Formula  Symmetry  Theory  Calculated widest gap near the Fermi level [eV]  Calculated gap between filled and empty levels [eV]
FrRb4H5  Immm  HSE06  3.516  3.516